DFT results

Mo1 S1 Se3 W1 in Pmn21 by PBE+D3(BJ) → lattice constant a 3.247 Å, lattice constant b 12.64 Å, lattice constant c 5.618 Å, density 7.905 g/cm³, mean distance to the nearest neighbour 2.489 Å, mean distance from Se to its 3 nearest neighbours 2.531 Å